[r²SCAN] hexagonal close-packed Ti: cohesion energy = 4.67 eV atom⁻¹ [measured: cohesive energy = 4.9 eV per atom (heat of sublimation)]
[AFQMC] CsHO in Cmc21, on the r2SCAN structure: cohesion energy = 3.41 eV atom⁻¹
[r²SCAN] Br3Cr in R-3: cohesion energy = 2.96 eV atom⁻¹ [measured: cohesive energy = 2.94 eV per atom (heats of formation)]
[r²SCAN] Cs2O4S in Pnma: cohesion energy = 4.28 eV atom⁻¹